DFT results

compound & space group & system & functional & remark & initial-state O 1s binding-energy shift from the perfect crystal (mean over 2 atoms 3.3 Å from the defect's centre, the higher in value of 2 sorts there) [eV] & initial-state O 1s binding-energy shift from the perfect crystal (one atom 3.4 Å from the defect's centre, the lower in value of 2 sorts there) [eV] & initial-state O 1s binding-energy shift from the perfect crystal (one atom 3.4 Å from the defect's centre, the higher in value of 2 sorts there) [eV] & initial-state O 1s binding-energy shift from the perfect crystal (one atom 3.8 Å from the defect's centre) [eV] & initial-state O 1s binding-energy shift from the perfect crystal (one atom 4.8 Å from the defect's centre) [eV] & initial-state O 1s binding-energy shift from the perfect crystal (one atom 4.9 Å from the defect's centre) [eV] \\
\hline
monoclinic HfO2 & P21/c & S on O's site next to Zr on Hf's site, charge +2, on the O site with 3 Hf at 2.04 to 2.14 Å & r²SCAN & such values missed their lab check & 0.62 & 0.35 & 0.74 & 0.37 & 0.59 & 0.58 \\